Simulation summary

We ran ωB97M-V//ωB97X-D3(BJ) on the gas-phase dissociative ionization e⁻ + Zr(NEt2)4 → Zr(NEt2)3 + NEt2⁺ (rearranged) + 2 e⁻ (remark: not checked against measurements) and found that its reaction threshold energy from thermochemistry at 0 K is 8.93 eV.
We ran PBE0-D3(BJ)//ωB97X-D3(BJ) on the gas-phase ion-pair dissociation e⁻ + SiCl3(NH2) → SiCl2(NH2)⁺ + Cl⁻ + e⁻ (remark: not checked against measurements) and found that its reaction threshold energy from thermochemistry at 0 K is 8.20 eV.
We ran CCSD(T)//ωB97X-D3(BJ) on the gas-phase dissociative electron attachment e⁻ + ZnPh → Zn + Ph⁻ (remark: not checked against measurements) and found that its reaction threshold energy from thermochemistry at 0 K is 0.08 eV.
We ran ωB97M-V//ωB97X-D3(BJ) on the gas-phase EI fragmentation pathway WOCl4(AsH3) + e⁻ → [WOCl4]⁺ + AsH3 + 2e⁻ (remark: not checked against measurements) and found that its reaction threshold energy from thermochemistry at 0 K is 10.71 eV.